Computed values

| Formula | Symmetry | Functional | Remark | Highest zone-center phonon frequency [cm⁻¹] |
|---|---|---|---|---|
| RbNaIrF6 | P312 | HISS | without LO-TO splitting | 637 |
| Pb<sub>4</sub>O<sub>2</sub>TeSe | Amm2, #38 | MACE-MPA-0 (machine-learned potential) | without LO-TO splitting | 342 |